Calculated properties

Compound & Case & Theory & Remark & ΔE_B(Zn 1s, initial state) with respect to the pristine-film Zn average [eV] & Defect-induced initial-state shift in the Zn 1s binding energy of the same atom [eV] \\
\hline
glassy InGaZnO4 & Zn atom (bonded to 4 O; 1.98 Å from the defect) at an O vacancy (charge +2; the missing O was bonded to 1 Ga and 2 Zn; nearest metals Zn at 2.0 Å, Zn at 2.0 Å, Ga at 2.6 Å, Ga at 2.9 Å and In at 3.7 Å) & r²SCAN & not checked against measurements; a learned potential made the glass; includes a lasting rearrangement of the glass; without the cell's charged background, about 0.2 eV higher per unit of positive charge; with the core hole its sign may differ & 0.55 & 0.67 \\